DFT results

ScZn2 (space group P6/mmm) by r2SCAN+rVV10 -> spin polarisation of the current, negative for the minority spin 0.0 %, root-mean-square Fermi velocity 6.27 10⁵ m/s, lowest plasma frequency of any direction 4.98 eV, resistivity times mean free path 9.9 10⁻¹⁶ Ω m², resistivity times mean free path, along the best axis 6.9 10⁻¹⁶ Ω m², resistivity times mean free path, along the worst axis 12.8 10⁻¹⁶ Ω m²
YTe₅ (space group P4/nmm, No. 129) by r2SCAN+rVV10 -> spin polarisation of the current, negative for the minority spin 0.0 %, root-mean-square Fermi velocity 12.63 10⁵ m/s, resistivity times mean free path 14.2 10⁻¹⁶ Ω m², resistivity times mean free path, along the best axis 9.5 10⁻¹⁶ Ω m², highest plasma frequency of any direction 8.64 eV, mean plasma frequency within the layers 8.64 eV
Zr₃O (space group P6₃22, No. 182) by r2SCAN+rVV10 -> spin polarisation of the current, negative for the minority spin 0.0 %, root-mean-square Fermi velocity 2.32 10⁵ m/s, lowest plasma frequency of any direction 1.87 eV, resistivity times mean free path 21.4 10⁻¹⁶ Ω m², resistivity times mean free path, along the best axis 11.7 10⁻¹⁶ Ω m², resistivity times mean free path, along the worst axis 36.6 10⁻¹⁶ Ω m²
CuAg₃Al₈ (space group P4/mmm, No. 123) by r2SCAN+rVV10 -> spin polarisation of the current, negative for the minority spin 0.0 %, root-mean-square Fermi velocity 10.34 10⁵ m/s, lowest plasma frequency of any direction 5.00 eV, resistivity times mean free path 10.0 10⁻¹⁶ Ω m², resistivity times mean free path, along the best axis 8.1 10⁻¹⁶ Ω m², resistivity times mean free path, along the worst axis 18.5 10⁻¹⁶ Ω m²
Pb₂PdMo₂Se₄ (space group P3̄m1, No. 164) by r2SCAN+rVV10 -> spin polarisation of the current, negative for the minority spin 0.0 %, root-mean-square Fermi velocity 6.61 10⁵ m/s, lowest plasma frequency of any direction 0.45 eV, resistivity times mean free path 25.5 10⁻¹⁶ Ω m², resistivity times mean free path, along the best axis 17.2 10⁻¹⁶ Ω m², resistivity times mean free path, along the worst axis 742.9 10⁻¹⁶ Ω m²
calcium diazenide (space group I4/mmm, No. 139) by r2SCAN+rVV10 -> spin polarisation of the current, negative for the minority spin 0.0 %, root-mean-square Fermi velocity 6.09 10⁵ m/s, lowest plasma frequency of any direction 4.70 eV, resistivity times mean free path 9.8 10⁻¹⁶ Ω m², resistivity times mean free path, along the best axis 6.5 10⁻¹⁶ Ω m², resistivity times mean free path, along the worst axis 13.2 10⁻¹⁶ Ω m²
CaOs₂Si₂ (space group I4/mmm, No. 139) by DFT (r2SCAN) -> spin polarisation of the current, negative for the minority spin 0.0 %
Ba4Pd5Si3 (space group R3) by DFT (r2SCAN) -> spin polarisation of the current, negative for the minority spin 0.0 %, lowest plasma frequency of any direction 2.03 eV, highest plasma frequency of any direction 2.33 eV, resistivity times mean free path 29.6 10⁻¹⁶ Ω m², resistivity times mean free path, along the best axis 27.3 10⁻¹⁶ Ω m², resistivity times mean free path, along the worst axis 35.6 10⁻¹⁶ Ω m²
FeIr₅ (space group P4/mmm, No. 123) by DFT (r2SCAN) -> spin polarisation of the current, negative for the minority spin 0.0 %, lowest plasma frequency of any direction 4.32 eV, highest plasma frequency of any direction 6.64 eV, resistivity times mean free path 7.3 10⁻¹⁶ Ω m², resistivity times mean free path, along the best axis 6.1 10⁻¹⁶ Ω m², resistivity times mean free path, along the worst axis 12.0 10⁻¹⁶ Ω m²
Sr₂Ca₃Ge₃ (space group I4cm, No. 108) by DFT (r2SCAN) -> spin polarisation of the current, negative for the minority spin 0.0 %, lowest plasma frequency of any direction 0.45 eV, highest plasma frequency of any direction 0.48 eV, resistivity times mean free path 521.6 10⁻¹⁶ Ω m², resistivity times mean free path, along the best axis 495.7 10⁻¹⁶ Ω m², resistivity times mean free path, along the worst axis 535.5 10⁻¹⁶ Ω m²
Hf₃InH₂ (space group Ama2, No. 40) by r2SCAN+rVV10 -> spin polarisation of the current, negative for the minority spin 0.0 %, root-mean-square Fermi velocity 3.26 10⁵ m/s, lowest plasma frequency of any direction 3.27 eV, resistivity times mean free path 13.7 10⁻¹⁶ Ω m², resistivity times mean free path, along the best axis 12.8 10⁻¹⁶ Ω m², resistivity times mean free path, along the worst axis 14.9 10⁻¹⁶ Ω m²
V₃P (space group I4̄, No. 82) by DFT (r2SCAN) -> spin polarisation of the current, negative for the minority spin 0.0 %, lowest plasma frequency of any direction 1.59 eV, highest plasma frequency of any direction 1.83 eV, resistivity times mean free path 25.7 10⁻¹⁶ Ω m², resistivity times mean free path, along the best axis 23.4 10⁻¹⁶ Ω m², resistivity times mean free path, along the worst axis 27.0 10⁻¹⁶ Ω m²